crystal; symmetry; system; functional; result
Mo₂Tc₂C₃; P6̄m2; (202̄7) surface plane; r²SCAN; surface formation energy 3.43 J/m2
SrLaYO₄; Pnma; -; r²SCAN; "density 5.80 g/cm^3; energy above the convex hull of competing phases 15 meV atom⁻¹; cohesive energy per atom 6.57 eV/atom"
ScGeTe₃; R3̄; -; r²SCAN+rVV10; magnetization M 0.00 Bohr magnetons per atom
KNbTe2; P63/mmc; -; r²SCANh; volume per atom 28.1 A^3/atom
CuZr₂N₂S₂; R3m; (101̄7) surface plane; r²SCAN; surface formation energy 0.83 J/m2
Li3CuHgZnSnSiS8; P1; (2-30) surface; r²SCAN; surface formation energy 0.34 J/m2
L12 FePd3; Pm-3m; -; r²SCAN, harmonic; "lowest optical phonon frequency ω_opt(Γ) in r2SCAN (< 0 if imaginary) 131 cm^-1; frequency of the top phonon branch at Γ at the r2SCAN level, ignoring LO-TO splitting 218 cm^-1; r2SCAN minimum phonon frequency ω_min over cell-doubling modes (< 0 if imaginary) 35 cm^-1; largest imaginary phonon frequency (r2SCAN, given as negative, 0 if none) 0 cm^-1; phonon cutoff frequency from r2SCAN 256 cm^-1; phonon DOS centroid (r2SCAN) 148 cm^-1"
Hf₃CN; R3m; -; r²SCAN; formation energy from the elements -1.26 eV/atom